Simulation summary

Crystal; System; Functional; Remark; Log10 of the net rate per site in s⁻¹, ignoring competing reactions (150 °C); Log10 of the net rate per site in s⁻¹, ignoring competing reactions (250 °C); Log10 of the net rate per site in s⁻¹, ignoring competing reactions (350 °C)
amorphous HfO2 with 6.7 OH per nm²; "reaction HfCl4 → HfCl3* + Cl* at a full inhibitor layer of CF3C2H4SH (bound by CF3C2H4SH + OH* → C3H4SF3* + H2O; 3.3 per nm²), 1.19 nm² cell, gas at 10 Pa"; transition-state theory on optB88-vdW//r2SCAN+rVV10; "not checked against measurements; from a constrained structure, not a true saddle; one patch of a glass that a learned potential made; the product can fall back, so it assumes a further step that takes 1 s; the top may be a constrained point on the way into the layer; with estimated vibrations"; -8.1; -8.8; -9.5